Simulation summary

Task: estimate the harmonic transition-state theory on rev-vdW-DF2 result for acac loss from adsorbed Ru(acac)2(CO)$_{2}$, giving Ru(acac)(CO)$_{2}$* and acac*, over Ru(0001) at a precoverage of 15.7 Zn atoms per nm² (1.59 nm² cell, acac: acetylacetonate) (remark: this method missed its lab check on clean surfaces' barriers; DFT didn't follow the whole path; may be too fast, as any rise to the separated fragments isn't counted).
Answer: log10 of the rate constant of the forward reaction in s⁻¹ at 200 °C 2.0, log10 of the rate constant of the forward reaction in s⁻¹ at 300 °C 3.9, log10 of the rate constant of the forward reaction in s⁻¹ at 400 °C 5.2 and common logarithm of the reaction probability per molecule striking the surface from the gas at 300 °C -10.8

Q: What does harmonic transition-state theory on optB88-vdW//rev-vdW-DF2 give for CH$_{3}$C(O)$_{2}$CHCO(a) → CH$_{3}$C(CH)(O)O(a) + CO(a) on the iridium (100) surface (remark: the same calculation in rev-vdW-DF2 missed its lab check on barriers)?
A: The log10 of the rate constant of the forward reaction in s⁻¹ at 200 °C is 6.3, the log10 of the rate constant of the forward reaction in s⁻¹ at 300 °C is 7.7, the log10 of the rate constant of the forward reaction in s⁻¹ at 400 °C is 8.6 and the log10 of the reverse rate coefficient in s⁻¹ per surface site at 300 °C, for unit coverages of the reacting species is 0.4.

Q: What does harmonic transition-state theory on RPBE//rev-vdW-DF2 give for CCHCHCC(ads) → CCHCHC(ads) + C(ads) on Rh(100)?
A: The log10 of the rate constant of the forward reaction in s⁻¹ at 200 °C is 2.1, the log10 of the rate constant of the forward reaction in s⁻¹ at 300 °C is 3.9, the log10 of the rate constant of the forward reaction in s⁻¹ at 400 °C is 5.1 and the log10 of the reverse rate coefficient in s⁻¹ per surface site at 300 °C, for unit coverages of the reacting species is -3.5.

Q: What does harmonic transition-state theory on rev-vdW-DF2 give for the reaction MoCp2Cl2* → Mo(cyclo[CCHCHCHCH])CpCl2* + H* on Mo(110) precovered with 9.1 NH per nm² (A = 1.75 nm²) (remark: this method missed its lab check on clean surfaces' barriers; the layer rearranges into a higher form than its reference, and a lower one may exist; an adsorbed state may be short-lived; the layer has a lower arrangement that the search missed; the barrier may be too low, as DFT didn't follow the whole path; may be too fast, as any rise to the separated fragments isn't counted)?
A: The log10 of the rate constant of the forward reaction in s⁻¹ at 200 °C is 10.4, the log10 of the rate constant of the forward reaction in s⁻¹ at 300 °C is 10.6 and the log10 of the rate constant of the forward reaction in s⁻¹ at 400 °C is 10.8.